carbon (C) [Fd-3m], substitutional Mo atom (Mo_C), neutral defect with 2 unpaired electrons, concentration 1 × 10²⁰ cm⁻³ by r2SCAN + T-matrix and Boltzmann transport (remark: this method missed its lab check; leaves out scattering by the defect's spin or reorientation) => mean inverse phonon lifetime at 4 THz from defect-induced force-constant changes alone 0.61 ns⁻¹, mean inverse phonon lifetime at 6 THz from defect-induced force-constant changes alone 3.6 ns⁻¹, mean inverse phonon lifetime at 8 THz from defect-induced force-constant changes alone 15 ns⁻¹, mean inverse phonon lifetime at 12 THz from defect-induced force-constant changes alone 330 ns⁻¹, mean inverse phonon lifetime at 16 THz from defect-induced force-constant changes alone 180 ns⁻¹, mean inverse phonon lifetime at 24 THz from defect-induced force-constant changes alone 120 ns⁻¹
SF6/m-HfO2(-111), hydroxylated (terminal OH: 2.3 nm⁻², bridging OH: 2.3 nm⁻², H2O: 2.3 nm⁻²), molecular adsorption, coverage 0.76 nm⁻² by r2SCAN+rVV10 => surface deformation energy 0.01 eV, E_def(adsorbate) 0.01 eV, adsorbate-surface interaction energy E_int at the adsorbed geometry -0.40 eV, nonlocal dispersion contribution to the adsorption energy -0.29 eV